DFT results

formula  symmetry  system  theory  remark  result  lab value
KVO₃ (potassium metavanadate)  #57  -  r²SCAN+U  -  total magnetic moment per atom 0.0 μB/atom  -
MgGa(BO₃)(CO₃)  #13  -  r²SCAN+rVV10  -  theoretical density 4.01 g/cc; cohesive energy 5.90 eV per atom  -
GdSiBO5  P31  -  r2SCAN meta-GGA  -  Λ50 at room temperature (phonon BTE, r2SCAN) 35.3 nm; four-phonon contribution to the total scattering rate of heat-carrying phonons at room temperature (BTE, r2SCAN) 5.4 %  -
Sc₂InS₄  #12  -  r2SCAN meta-GGA  -  total magnetic moment per atom 0.0 μB/atom  -
Ni₅O₈  #12  -  r²SCAN+U  -  theoretical density 5.69 g/cc; ΔE vs. competing phases 83 meV/atom  -
Cs2SmReN4  Pc  -  r2SCAN meta-GGA  4f moments left out  total magnetic moment per atom 0.0 μB/atom  -
PdSi₃P₄  #121  -  r²SCAN+rVV10  -  total magnetic moment per atom 0.0 μB/atom  -
Y5Ni2Bi  I4/mcm  -  r2SCAN meta-GGA  -  shear modulus 22 GPa; Young's modulus of elasticity 60 GPa  -
SrThOs₄B₄  #22  gap: HSE06  an index that was given by hand  with an index that was given by hand  mask-induced best-focus difference between two pitches 5.5 nm; film thickness required to reach an optical density of 3 at 193 nm 54 nm; dense-line contrast of the mask 96.7 %; film n at 193 nm 2.04; thin-film extinction coefficient (k) at λ = 193 nm 1.94  -
Zr₄N₅  #12  -  DFT (PBEsol)  -  bulk modulus B0 219 GPa  -
LuCu₂O₄  #88  -  r²SCAN+U  -  atomic volume 11 Å^3/atom  -
Zn₂Sc₂O₅  #160  -  DD-r²SCANH with spin-orbit coupling  -  difference between the lowest direct and fundamental band gaps (E_dir − Eg) in DD-r2SCANH 0.00 eV  -
KGaO₂ (potassium metagallate)  #33  -  r2SCAN meta-GGA  without LO-TO splitting  ω_max(Γ) 789 cm⁻¹  -
(110) Co₆Ni₈CuGa surface  #139  -  r2SCAN meta-GGA  -  surface formation energy 2.3 J m⁻²  -
YAl₃C₃  #194  -  HSE06 hybrid DFT  -  calculated band gap 0.6 eV  -
Sr2MgTeO6  R-3  -  r2SCAN meta-GGA  -  splitting between the lowest and next conduction bands at the conduction band minimum 3.03 eV; minimum VB1–VB2 splitting over states near the VBM 0.00 eV; smallest principal effective mass of holes 2.02 m_e; effective hole mass mh* along the direction of largest mass 2.06 m_e; magnitude of the exchange splitting of the valence band edge 0.00 eV; VB1–VB2 splitting at the VBM 1.10 eV  -
Sc₄MgB₆  #65  -  r2SCAN meta-GGA  -  bulk modulus B0 118 GPa  -
BeZn₈As₆  #4  temperature: 300  HSE06 hybrid DFT  -  κph at room temperature along the most thermally conductive direction, from the BTE at the HSE06 level 1.66 W m⁻¹ K⁻¹; direction-averaged LTC in the isotopically pure limit at room temperature (phonon BTE at the HSE06 level) 1.61 W m⁻¹ K⁻¹; relative weight of the four-phonon channel in the scattering of phonons that carry heat, from HSE06-based Boltzmann transport at room temperature 6.5 %; MFP below which phonons contribute 50% of κ_lat at room temperature (HSE06, BTE) 43.1 nm; BTE-calculated a-axis lattice thermal conductivity κL at room temperature at the HSE06 level 1.55 W m⁻¹ K⁻¹; lattice thermal conductivity κb at room temperature from HSE06 BTE calculations 1.62 W m⁻¹ K⁻¹  -
(11-23) NiMnAl₂O₆ surface  #146  -  r²SCAN+U  -  surface formation energy 1.8 J m⁻²  -
HgZnTe2  R3m  temperature: 600, bands: hse06, carriers: holes, doping: 19  r²SCAN's bands fitted to HSE06's (with spin-orbit coupling)  -  HSE06 band gap of the underlying bands, including spin–orbit coupling 0.47 eV  -
cubic Laves phase GdFe₂  -  -  r2SCAN meta-GGA  -  maximum atomic magnetic moment μ_max 7.62 μB; μ_0M_s 0.78 T; magnitude of the spin polarisation of the Fermi-level density of states 60 %; energy gain of the FM state over the most stable alternative spin configuration -206 meV per magnetic atom  saturation magnetisation = 0.51 T (MgCu2 type, 298 K)
CaGe₃Te₄  #160  -  r²SCAN+rVV10  -  theoretical density 5.44 g/cc; ΔE vs. competing phases 52 meV/atom; cohesive energy 3.53 eV per atom  -
KGeB₃  #63  -  r2SCAN meta-GGA  -  theoretical density 3.42 g/cc; cohesive energy 4.67 eV per atom  -
Pd₂Be₃B  #194  -  r2SCAN meta-GGA  -  total magnetic moment per atom 0.0 μB/atom  -